Compound, Symmetry, System, Functional, Relative contribution of atomic layer 6 from the top (ruthenium) to the ballistic conductance [%], Relative contribution of atomic layer 7 from the top (aluminum) to the ballistic conductance [%], Relative contribution of atomic layer 8 from the top (ruthenium) to the ballistic conductance [%], Relative contribution of atomic layer 9 from the top (aluminum) to the ballistic conductance [%], Relative contribution of atomic layer 10 from the top (ruthenium) to the ballistic conductance [%], Relative contribution of atomic layer 11 from the top (aluminum) to the ballistic conductance [%]
RuAl, "Pm3̄m, #221", "isolated 1.12 nm thick (111) slab, 13 atomic layers, Al-terminated on both sides, ordered Cl adlayer of 6.5 atoms/nm² on the top surface, T = 300 K, transport along [101̄], projected onto atomic spheres", r2SCAN, 14.7, 0.3, 15.8, 0.4, 14.5, 0.5